Simulation summary

We ran HSE06 on a native gallium interstitial in IGZO (P2/m, no. 10) (Ga and Zn ordered in rows, charge +2, spin 1/2, about Cs symmetry, nucleus: O with 1 Zn at 2.04 Å and 3 In at 2.10 to 2.16 Å, 2.1 Å from the atom with the most spin, mean of 2 alike) (remark: this charge is never the stable one) and found that its isotropic part of the ¹⁷O hyperfine tensor is -74.3 MHz, its axial component of the ¹⁷O hyperfine tensor, (A∥ − A_iso)/2 is -12.6 MHz, its Voronoi spin population of the atom is 0.081 electrons, its site-projected net spin of s character (PAW sphere) is 0.009 electrons and its PAW-sphere p spin population of the atom is 0.061 electrons. We ran transition-state theory on optB88-vdW//r2SCAN+rVV10 on the reaction Hf(NEtMe)4 → Hf(NEtMe)3* + NEtMe* (with further changes of bonds, opening one of the surface's Si-O bonds; Hf(NEtMe)4 = tetrakis(ethylmethylamido)hafnium) on dried a-SiO2 substrate with strained Si exposed at the surface and free OH at 1.4 groups/nm² (lateral cell area 1.45 nm², under 10 Pa of gas) (remark: r2SCAN+rVV10 missed its lab check on sticking probabilities; a higher saddle may lie on the way; an upper limit; no saddle was found; one patch of a glass that a learned potential made; the slab has a lower form) and found that its log10 of the fraction of impinging molecules that react at 250 °C is 0.0.